| compound | symmetry | method | remark | energy of mixing from MgMoSe4 and MgWSe4 in the P2/c structure [meV/atom] |
|---|---|---|---|---|
| monoclinic ordered MgMo0.5W0.5Se4 | P2, no. 3 | HSE | doubtful: it includes the strain energy of another functional's geometry | -0.039 |